Computed values

K9Y3Si12O32F2 in P-1 / r²SCAN / C45: 1.6 GPa / C46: -2.7 GPa / C56: 1.8 GPa